First-principles data

Pt5GaSb2 (space group Pbam, no. 55), non-spin-polarized by DFT-PBE → volume 18 A^3/atom